Within HSE06 on r²SCAN+rVV10 geometries, a free-standing (001) film of 6 cation layers cut from tetragonal (P42/nmc) HfO2 (indexed on a 3.6 × 3.6 × 5.2 Å cell, with 1 × (3 O replaced by 2 N) on each face per 25 Å² cell) (remark: not checked against measurements; the film left that phase as it relaxed, and what it became depends on the search) is found to have an excess energy normalised to surface area, averaged over both sides, taking the crystal and free NH3 and H2O at 0 K as zero of 4.269 J/m^2, a relative energy ΔE with the bulk m-phase (P21/c) and isolated NH3 and H2O at 0 K as reference states of 1283.7 meV per cation, a substitution energy relative to the bare film per 3 O replaced with 2 N, with NH3 as reactant and H2O as product (negative if favourable) of 4.665 eV and a vacuum-level difference ΔE_vac between the two sides (absolute value) of 0.00 eV.